r2SCAN+rVV10 predicts that a free-standing (001) film of 4 cation layers cut from tetragonal (P42/nmc) HfO2 (indexed on a 3.6 × 3.6 × 5.2 Å cell, with 2 H2O taken up on each face per 25 Å² cell) (remark: not checked against measurements; the film left that phase as it relaxed, and what it became depends on the search) has a layer-averaged cation Bader charge (cation layer 1 from the surface, mean of top and bottom) of 2.65 e and a layer-averaged cation Bader charge (cation layer 2 from the surface, mean of top and bottom) of 2.66 e.

r2SCAN+rVV10 gives a freestanding (111)-oriented film of cubic ZrO2 (P-43m, 5 cation layers thick) (at -1.5% biaxial strain, bare, held to its symmetry) (remark: not checked against measurements; keeps its phase only while its symmetry is held) an average Bader charge on the cations of cation plane 1, counting from the surface with positive polarization charge of 2.68 e, an average Bader charge on the cations of cation plane 2, counting from the surface with positive polarization charge of 2.70 e, an average Bader charge on the cations of cation plane 3, counting from the surface with positive polarization charge of 2.70 e, an average Bader charge on the cations of cation plane 4, counting from the surface with positive polarization charge of 2.70 e and an average Bader charge on the cations of cation plane 5, counting from the surface with positive polarization charge of 2.68 e.

r2SCAN+rVV10 predicts that a free-standing Hf0.5Zr0.5O2 slab (parent phase: polar orthorhombic Pca21, orientation: (011), cation layers: 8) (P ∥ c, alternating Hf/Zr planes, 4 H2O(ads)/37 Å² on each face) (remark: not checked against measurements) has an average Bader charge on the cations of cation plane 1, counting from the surface with positive polarization charge of 2.67 e, an average Bader charge on the cations of cation plane 2, counting from the surface with positive polarization charge of 2.68 e, an average Bader charge on the cations of cation plane 3, counting from the surface with positive polarization charge of 2.67 e, an average Bader charge on the cations of cation plane 4, counting from the surface with positive polarization charge of 2.67 e, an average Bader charge on the cations of cation plane 5, counting from the surface with positive polarization charge of 2.67 e and an average Bader charge on the cations of cation plane 6, counting from the surface with positive polarization charge of 2.67 e.